* (101) face of α-cristobalite (SiO2) bearing 4.9 NH2 per square nanometre, reaction N-H* + BCl3 → N-BCl2* + HCl (first ligand exchange), periodic cell with a 1.63 nm² cross section: rev-vdW-DF2//r2SCAN+rVV10 (remark: not checked against measurements; the surface is metastable, as it has a lower form) E_ads before reaction (negative = bound) -1.54 eV, ΔE from infinitely separated reactants to infinitely separated products -0.54 eV, ΔE_rxn (separated reactants → separated products, best site found) -0.64 eV, reaction energy from isolated reactants to adsorbed products (before desorption) -1.08 eV, desorption energy of the gas-phase product 0.54 eV
* β-Si3N4(0001) with 6.0 × 10¹⁴ Cl/cm² and 6.0 × 10¹⁴ NH/cm², etch step (*N)2(*NH)SiCl + H2O(g) → (*N)2SiCl(OH)···*NH2 (H2O adding across the Si-N back bond (to *NH)), periodic slab with a lateral area of 1.50 nm²: RPBE//r2SCAN+rVV10 (remark: not checked against measurements) E_ads of the reactant (negative if bound) 0.03 eV, ΔE_rxn (separated reactants → product, best site found) 2.18 eV
* clean Ge(111)-(2×2) with adatoms, reaction Si3H8(g) → Si2H5* + SiH3* (dissociative adsorption; Si2H5 goes to the Ge rest atom and SiH3 to the Ge adatom) at an adatom and the nearest rest atom (bare Ge and bare Ge), 1.66 nm² slab cell: HSE06-D3(BJ)//r2SCAN+rVV10 (remark: not checked against measurements) reactant adsorption energy (negative if bound) -0.71 eV, reaction energy from separated reactants to product -1.74 eV
* hydroxylated α-Al2O3(0001), with 15.3 bridging OH per nm², reaction O-H* + Nb(OEt)5 → O-Nb(OEt)4* + EtOH (first ligand exchange), periodic cell with a 1.37 nm² cross section: rev-vdW-DF2//r2SCAN+rVV10 (remark: not checked against measurements) E_ads before reaction (negative = bound) -1.82 eV, ΔE from infinitely separated reactants to infinitely separated products -0.39 eV, ΔE_rxn (separated reactants → separated products, best site found) -1.04 eV, reaction energy from isolated reactants to adsorbed products (before desorption) -1.85 eV, desorption energy of the gas-phase product 1.47 eV
* dimerized silicon (100)-(2×1) with one Si–H bond per dimer atom, reaction Si-H* + SiH2(NEt2)2 → Si-NEt2* + SiH3(NEt2) (ligand's swap with surface hydrogen), periodic cell with a 1.18 nm² cross section: rev-vdW-DF2//r2SCAN+rVV10 (remark: not checked against measurements) E_ads before reaction (negative = bound) -0.68 eV, ΔE from infinitely separated reactants to infinitely separated products 0.04 eV, reaction energy from isolated reactants to adsorbed products (before desorption) -0.46 eV, desorption energy of the gas-phase product 0.51 eV
* 3/4-ML Cl-covered GaN(0001) (ML = one Cl per top Ga), ligand transfer Cl* + Hhfac → hfac* + HCl, which hands hfac to a top Ga atom (originally bonded to 3 N and 2 Cl), lateral cell area of 1.05 nm²: ωB97M-V//r2SCAN+rVV10 (remark: not checked against measurements; the polar slab has an unscreened field) reactant adsorption energy before reaction (negative means binding) -0.52 eV, reaction energy from the separated reactants to the separated products, in the surface's lowest form found 0.11 eV